Computed values

AgGaSeS (I212121); PBEsol; hole effective mass m_h* harmonically averaged over directions 0.245 m₀